Computed values

gaseous Zr(NH2), name: amidozirconium; ωB97M-V//ωB97X-D3(BJ) (remark: a ground state's spin is unsure); Zr 5s share of the orbital emptied by vertical ionization: 85 %; Zr 4d share of the orbital emptied by vertical ionization: 11 %; root-mean-square radius of the orbital emptied by vertical ionization: 2.1 Å